First-principles data

At the r²SCAN level, Ba24CrZr5O36 (P-1) shows a mean atomic volume of 18.2 Å³/atom.
At the DFT-LDA level, MnP-type NiSi (Pnma) shows a density ρ of 6.26 g/cc, a formation energy with respect to competing phases of -42 meV per atom and a density of states at the Fermi level of 0.24 per eV per atom. Measurements on it find a density of 5.86 g/cm³ (B31 (MnP type)).